Simulation summary

* bare TiN (100) substrate, Zr atom (in Cl3Zr; bonded to 3 Cl, and to N of the surface) of the adsorbed product of the step ZrCl4 → ZrCl3* + Cl*, adsorbate coverage of 0.86 per nm²: r²SCAN ΔSCF on r²SCAN+rVV10 geometries (remark: its lab check passed, but had no case like this; its calibration, in a metal, may not carry over; the product may have lower forms; less sure for a transition metal in a compound) Zr 3d5/2 BE (vs. E_F, one-point calibration to experiment) 180.33 eV
* OH-terminated m-ZrO2(-111) (4.5 bridging OH nm⁻²), surface Zr atom (bonded to 6 O, and to Cl of the adsorbate; 1.6 Å below the adsorbate-free surface's top heavy atom; one of 2 alike) beside intact adsorbed BCl3, adsorbate coverage of 0.75 per nm²: PBEsol ΔSCF on r²SCAN+rVV10 geometries (remark: its lab check passed, but had no case like this; its calibration, in a metal, may not carry over; a bond of the surface opens; less sure for a transition metal in a compound) E_B(Zr 3d5/2) (adsorbate-free surface E_vac = 0, calibrated to one experimental line) 185.97 eV
* adsorbate-free Ge(100) with buckled Ge-Ge dimers in a p(2×2) arrangement, Zr atom (bonded to 3 N and 5 C) of intact adsorbed ZrCp(NMe2)3, adsorbate coverage of 0.78 per nm²: PBEsol ΔSCF on r²SCAN+rVV10 geometries (remark: its lab check passed, but had no case like this; its calibration, in a metal, may not carry over; less sure, as electrons probably drifted into a level that the hole pulls down; less sure for a transition metal in a compound) E_B(Zr 3d5/2) (adsorbate-free surface E_vac = 0, calibrated to one experimental line) 186.35 eV
* α-cristobalite SiO2(101) with 4.9 single silanols per nm², Zr atom (in a molecule with no bond to the surface; bonded to 3 N and 5 C) of intact adsorbed ZrCp(NMe2)3, coverage 0.61 per nm²: HSE06 ΔSCF on r²SCAN+rVV10 geometries (remark: its lab check passed, but had no case like this; its calibration, in a metal, may not carry over; at best metastable, as a reacted form is lower; less sure for a transition metal in a compound) E_B(Zr 3d5/2) (adsorbate-free surface E_vac = 0, calibrated to one experimental line) 186.13 eV
* bare GaAs(110), Zr atom (bonded to 4 Cl, and to 2 As and Ga of the surface) of intact adsorbed ZrCl4, coverage 0.74 per nm²: PBEsol ΔSCF on r²SCAN+rVV10 geometries (remark: its lab check passed, but had no case like this; its calibration, in a metal, may not carry over; less sure, as electrons probably drifted into a level that the hole pulls down; less sure for a transition metal in a compound) E_B(Zr 3d5/2) (adsorbate-free surface E_vac = 0, calibrated to one experimental line) 186.61 eV
* bare, unpassivated (001) surface of the C54 polymorph of TiSi2, Zr atom (bonded to 3 N and 5 C, and to Si of the surface) of intact adsorbed ZrCp(NMe2)3, adsorbate coverage of 0.64 per nm²: PBEsol ΔSCF on r²SCAN+rVV10 geometries (remark: its lab check passed, but had no case like this; the thin slab distorts; the surface is metastable, as it has a lower form; its calibration, in a metal, may not carry over; at best metastable, as a reacted form is lower; less sure for a transition metal in a compound) Zr 3d5/2 BE (vs. E_F, one-point calibration to experiment) 180.83 eV
* bare w-ZnO(10-10), Zr atom (in C6H18N3Zr; bonded to 3 N, and to 2 O of the surface) of the adsorbed product of the step Zr(NMe2)4 → Zr(NMe2)3* + NMe2*, adsorbate coverage of 0.75 per nm²: PBEsol ΔSCF on r²SCAN+rVV10 geometries (remark: its lab check passed, but had no case like this; its calibration, in a metal, may not carry over; the product may have lower forms; less sure for a transition metal in a compound) E_B(Zr 3d5/2) (adsorbate-free surface E_vac = 0, calibrated to one experimental line) 186.21 eV